Calculated properties

crystal  case  theory  remark  result
substrate-free Hf0.5Zr0.5O2 film with a thickness of 4 cation layers, cut parallel to the (001) plane of the polar Pca21 crystal  polar axis c, Hf and Zr in alternate planes, in-plane lattice relaxed, with areas as cut, bare, faces named by its polarization as cut  r2SCAN+rVV10  not checked against measurements; the film left that phase as it relaxed, and what it became depends on the search  mean M–(μ_2-O) bond distance on the face with negative bound charge 1.97 Å; mean Bader charge qB of oxygen with 2 cation neighbours at the negatively polarised face -1.24 e; mean M–(μ_4-O) bond distance on the face with negative bound charge 2.22 Å; mean Bader charge qB of oxygen with 4 cation neighbours at the negatively polarised face -1.37 e
substrate-free ZrO2 film with a thickness of 8 cation layers, cut parallel to the (011) plane of the polar Pca21 crystal  polar axis c, with 1 × (O replaced by N on the positive face and H⁺ added on the negative face) per 38 Å² cell  r2SCAN+rVV10  not checked against measurements  mean M–(μ_2-O) bond distance on the face with negative bound charge 2.07 Å; mean Bader charge qB of oxygen with 2 cation neighbours at the negatively polarised face -1.31 e; mean M–(μ_3-O) bond distance on the face with negative bound charge 2.13 Å; mean Bader charge qB of oxygen with 3 cation neighbours at the negatively polarised face -1.32 e; d_avg(OH–cation) for 2-fold coordination at the negative polar surface 2.22 Å; mean Bader charge of μ_2-OH on the face at the negative end of the polarization -0.72 e
freestanding (100) film of orthorhombic TiO2 (brookite, space group Pbca) with a thickness of 8 cation layers  indexed on a 9.2 × 5.4 × 5.1 Å cell, bare  r2SCAN+rVV10  not checked against measurements  mean cation–O bond length for 2-coordinate O at the surface 1.83 Å; average q_Bader of surface O bound to 2 cations -1.07 e; mean cation–O bond length for 3-coordinate O at the surface 1.95 Å; average q_Bader of surface O bound to 3 cations -1.17 e
a free-standing (101) film of 4 cation layers cut from polar orthorhombic (Pmn21) HfO2  indexed on a 3.4 × 5.1 × 3.8 Å cell, bare, faces named by its polarization as cut  r2SCAN+rVV10  not checked against measurements; the film left that phase as it relaxed, and what it became depends on the search  mean M–(μ_2-O) bond distance on the face with negative bound charge 2.02 Å; mean Bader charge qB of oxygen with 2 cation neighbours at the negatively polarised face -1.27 e; mean M–(μ_3-O) bond distance on the face with negative bound charge 2.05 Å; mean Bader charge qB of oxygen with 3 cation neighbours at the negatively polarised face -1.28 e; mean M–(μ_4-O) bond distance on the face with negative bound charge 2.23 Å; mean Bader charge qB of oxygen with 4 cation neighbours at the negatively polarised face -1.36 e
unsupported (001) thin film of β-phase (C2/m) Ga2O3 with a thickness of 4 cation layers  indexed on a 12.2 × 3.0 × 5.8 Å cell, bare  r2SCAN+rVV10  not checked against measurements; it may have no barrier to the lower form; only metastable  average bond length d_avg of O coordinated to 2 metal atoms at the surface with higher E_vac 1.76 Å; average Bader charge of O bonded to 2 cations at the surface with the higher vacuum level -1.22 e; average bond length d_avg of O coordinated to 3 metal atoms at the surface with higher E_vac 1.94 Å; average Bader charge of O bonded to 3 cations at the surface with the higher vacuum level -1.25 e; average bond length d_avg of O coordinated to 4 metal atoms at the surface with higher E_vac 2.06 Å; average Bader charge of O bonded to 4 cations at the surface with the higher vacuum level -1.30 e
a free-standing (101) film of 3 cation layers cut from rutile (P42/mnm) GeO2  bare  r2SCAN+rVV10  not checked against measurements; it may have no barrier to the lower form; only metastable  mean cation–O bond length for 2-coordinate O at the surface 1.82 Å; average q_Bader of surface O bound to 2 cations -1.22 e
a free-standing (10-10) film of 4 cation layers cut from hexagonal (P-3m1) La2O3  indexed on a 3.9 × 3.9 × 6.1 Å cell, bare  r2SCAN+rVV10  not checked against measurements; it may have no barrier to the lower form; only metastable  mean d(M–O_2c) on the lower-E_vac face 2.22 Å; mean Bader charge on O atoms coordinated by 2 cations on the lower-vacuum-level face -1.35 e; mean d(M–O_4c) on the lower-E_vac face 2.47 Å; mean Bader charge on O atoms coordinated by 4 cations on the lower-vacuum-level face -1.39 e